Calculated properties

Ba2CaRuFe2O9 (space group P-3m1) | PBEsol | polycrystalline longitudinal sound velocity 6.536 km/s | transverse acoustic velocity v_T in polycrystalline form 3.559 km/s | Debye temperature from elastic constants 520.5 K
MgCdHgZnS4 (space group I-4, #82) | PBEsol | polycrystalline longitudinal sound velocity 4.352 km/s | transverse acoustic velocity v_T in polycrystalline form 2.059 km/s | Debye temperature from elastic constants 243.1 K